polar orthorhombic (Pca21) ZrO2 with Er on 6.25% of the cation sites and compensating vacancies on 1.56% of the O sites, (111) film at 0% biaxial strain, one quasi-random Zr30Er2O63 cell, uniform polarization reversal with the polar and spacer layers swapping roles
functional: r2SCAN+rVV10
remark: 4f levels left out
volume per cation site (TS): 34.18 Å^3
calculated band gap (at the transition state): 4.0 eV